According to GFN1-xTB (tight binding), ordered Ga0.2In0.8As0.6P0.4 (R3m, No. 160) has a volume of 26.2 Å³ per atom.

According to DFT (LDA), AgAuSn2 (P4/mmm, No. 123) has a bulk modulus of 92 GPa.

At the DFT-r2SCAN level, CsK2OCl (P4/mbm, No. 127) shows a volume of 29.8 Å³ per atom.

At the DFT-HSE06 level, BaSrCa2Bi2O (I4mm, No. 107) (remark: without LO-TO splitting) shows a top optical phonon of 304 cm⁻¹.

At the DFT (LDA) level, BaSr2Tl3S3Cl3 (Cm, No. 8) (remark: doubtful: it includes the strain energy of another functional's geometry) shows an energy of formation of -1.67 eV per atom.

According to SevenNet-0 (machine-learned potential), Ba3AlO (Pm-3m, No. 221) has a lowest optical phonon at the zone centre (negative if imaginary) of 43.53 cm⁻¹.

According to SevenNet-0 (machine-learned potential), Ti5MoCN5 (P3m1) has an energy of formation of -1.39 eV per atom.

According to DFT-PBEsol, La3TaO7 (C2221, No. 20) (remark: without LO-TO splitting) has a top optical phonon of 807 cm⁻¹.

According to DFT (LDA), HfTaSnSe6 (P3m1, No. 156) has a volume of 22.7 Å³ per atom.

According to N12, BeCd3S4 (I-42m, No. 121) has a calculated smallest direct gap of 1.967 eV.

According to DFT-PBEsol, Zn4TeSe3 (Cm) has a mean distance from Se to its 4 nearest neighbours of 2.469 Å and a mean distance from Te to its 4 nearest neighbours of 2.617 Å.

According to PET-OMat-S (machine-learned potential), Ag4RhNi (I422, No. 97) has a lowest optical phonon at the zone centre (negative if imaginary) of 59.07 cm⁻¹.

According to DFT-r2SCAN, MgGaAlSeSTe2 (P1, No. 1) (biaxially strained by +1.5% in the (010) plane) (remark: doubtful: two programs disagree under PBEsol) has a shortest distance from Ga to its first shell of neighbours of 2.334 Å.

At the SevenNet-0 (machine-learned potential) level, Cu6AlGe (P-6m2, No. 187) shows an energy of formation of -0.10 eV per atom.

At the DFT-r2SCAN level, ordered CdS0.5Te0.5 (P-4m2, No. 115) (uniaxially strained by +1.2% along [100]) shows a lattice constant c of 6.120 Å, a density of 5.292 g/cm³, a mean distance to the nearest neighbour of 2.647 Å, a shortest distance from Te to its first shell of neighbours of 2.804 Å, a longest distance from Te to its first shell of neighbours of 2.806 Å and a mean transverse strain of -0.438 %.

At the PET-MAD-S 1.6 (machine-learned potential) level, Pd4CuSi3 (P4/mmm, No. 123) shows a bulk modulus of 158 GPa.